- NaYSe2 (sodium yttrium selenide) (R-3m): DFT (r2SCAN) volume 25.6 Å³/atom
- In2GaP2As (Imm2), (010) surface, 12.3 Å film: DFT (r2SCAN) mean distance to the nearest neighbour 2.442 Å, distance between the film's outermost nuclei 10.51 Å, shortest distance between two atoms 2.362 Å
- titanium monosilicide (TiSi) (Cmmm), (010) surface plane, 4.1 Å thick film: PET-OMat-S (machine-learned potential) surface energy 1.03 J/m2
- MgCd3Zn2Te6 (magnesium cadmium zinc telluride) (P3m1), Va_Te⁰ (site 6 of 6), 36-atom host supercell, chemical potentials taken from the elemental phases: DFT (PBEsol) defect formation energy 2.80 eV